When polar orthorhombic (Pca21) HfO₂ (in-plane cell vectors of the polar phase's (011) plane scaled by -1% biaxial strain, own orientation of lowest energy) is calculated with r2SCAN+rVV10, the mean Bader charge of Hf is 2.73 e and the mean Bader charge of O is -1.36 e.